Compound, Method, Remark, Bond dissociation energy at 0 K [eV]
Br atom loss from gaseous PtBr(CO)2 to form Pt(CO)2, r2SCAN-D4//ωB97X-D3(BJ), not checked against measurements, 1.87